{"formula": "monoclinic zirconia", "sg": "P21/c, monoclinic", "case": "Fe_{Zr}, spin-5/2 center with charge +1 and roughly C1 symmetry", "xc": "PBEsol on HSE06 geometries", "remark": "not a gapped ground state in this method", "N↑ − N↓ summed over all Fe atoms [electrons]": 3.23, "N↑ − N↓ summed over all O atoms [electrons]": 1.75, "N↑ − N↓ summed over all Zr atoms [electrons]": 0.02}
{"formula": "beta-gallium oxide", "sg": "C2/m, monoclinic", "case": "nearest-neighbor Fe_{Ga}–H_{i} pair, defect charge +1, S = 5/2, Ga position (6 × O, d_avg = 2.00 Å), ~Cs point symmetry", "xc": "PBEsol on HSE06 geometries", "N↑ − N↓ summed over all Fe atoms [electrons]": 4.04, "N↑ − N↓ summed over all Ga atoms [electrons]": 0.06, "N↑ − N↓ summed over all H atoms [electrons]": 0.00, "N↑ − N↓ summed over all O atoms [electrons]": 0.90}
{"formula": "wurtzite gallium nitride", "sg": "P63mc, hexagonal", "case": "nearest-neighbor Fe_{Ga}–Va_{N} pair, net charge 0, S = 2 spin state, roughly Cs-symmetric", "xc": "DD-PBE0 on HSE06 geometries", "N↑ − N↓ summed over all Fe atoms [electrons]": 3.63, "N↑ − N↓ summed over all Ga atoms [electrons]": 0.07, "N↑ − N↓ summed over all N atoms [electrons]": 0.29}
{"formula": "α-quartz silica", "case": "Fe_{Si}, -2 charge state, S = 2, near-C2 symmetry", "xc": "DD-PBE0 on HSE06 geometries", "N↑ − N↓ summed over all Fe atoms [electrons]": 3.75, "N↑ − N↓ summed over all O atoms [electrons]": 0.23, "N↑ − N↓ summed over all Si atoms [electrons]": 0.03}
{"formula": "c-indium oxide", "case": "Fe_{In}, 0 charge state, spin-5/2, at the In site with 6 O neighbors at an average distance of 2.19 Å, near-C2 symmetry", "xc": "DD-PBE0 on HSE06 geometries", "N↑ − N↓ summed over all Fe atoms [electrons]": 4.30, "N↑ − N↓ summed over all In atoms [electrons]": 0.03, "N↑ − N↓ summed over all O atoms [electrons]": 0.68}
{"formula": "anatase titanium dioxide", "sg": "I41/amd, tetragonal", "case": "Fe_{Ti}, net charge +2, S = 2 spin state, roughly Cs-symmetric", "xc": "PBEsol on HSE06 geometries", "remark": "a lower, rearranged state exists", "N↑ − N↓ summed over all Fe atoms [electrons]": 2.21, "N↑ − N↓ summed over all O atoms [electrons]": 1.76, "N↑ − N↓ summed over all Ti atoms [electrons]": 0.03}
{"formula": "monoclinic HfO2", "sg": "P21/c", "case": "interstitial Fe, charge +3, spin 3/2, about Ci symmetry", "xc": "r2SCAN on HSE06 geometries", "N↑ − N↓ summed over all Fe atoms [electrons]": 2.68, "N↑ − N↓ summed over all Hf atoms [electrons]": -0.01, "N↑ − N↓ summed over all O atoms [electrons]": 0.33}
{"formula": "diamond cubic silicon", "sg": "Fd-3m, cubic", "case": "nearest-neighbor Ge_{Si}–Fe_{i} pair, spin-3/2 center with charge +1, near-Cs symmetry", "xc": "r2SCAN on HSE06 geometries", "N↑ − N↓ summed over all Fe atoms [electrons]": 2.58, "N↑ − N↓ summed over all Ge atoms [electrons]": -0.02, "N↑ − N↓ summed over all Si atoms [electrons]": 0.44}
{"formula": "sinoite (disilicon dinitride oxide)", "case": "Fe_{Si}, 0 charge state, S = 2, near-C1 symmetry", "xc": "HSE", "N↑ − N↓ summed over all Fe atoms [electrons]": 3.56, "N↑ − N↓ summed over all N atoms [electrons]": 0.20, "N↑ − N↓ summed over all O atoms [electrons]": 0.15, "N↑ − N↓ summed over all Si atoms [electrons]": 0.09}
{"formula": "beta-silicon nitride", "case": "Fe_{i}, net charge +2, total spin 2, approximate point group Ci", "xc": "DD-PBE0 on HSE06 geometries", "N↑ − N↓ summed over all Fe atoms [electrons]": 3.73, "N↑ − N↓ summed over all N atoms [electrons]": 0.26, "N↑ − N↓ summed over all Si atoms [electrons]": 0.01}
{"formula": "IGZO", "sg": "P2/m, monoclinic", "case": "Fe_{Ga}, Ga/Zn row ordering, q = 0, S = 5/2, near-Cs symmetry", "xc": "PBEsol on HSE06 geometries", "N↑ − N↓ summed over all Fe atoms [electrons]": 3.98, "N↑ − N↓ summed over all Ga atoms [electrons]": 0.03, "N↑ − N↓ summed over all In atoms [electrons]": 0.01, "N↑ − N↓ summed over all O atoms [electrons]": 0.93, "N↑ − N↓ summed over all Zn atoms [electrons]": 0.06}